DFT results

| Crystal | Symmetry | System | Theory | Nearest-neighbour As–O distance, charge state +1 [Å] | As dopant offset from the lattice site at q = +1 [Å] | Nearest-neighbour As–O distance, charge state -1 [Å] | As dopant offset from the lattice site at q = -1 [Å] |
|---|---|---|---|---|---|---|---|
| HfO2 | Pca21 | As on Hf's site | DD-RSH-CAM | 1.78 | 0.28 | 1.80 | 0.41 |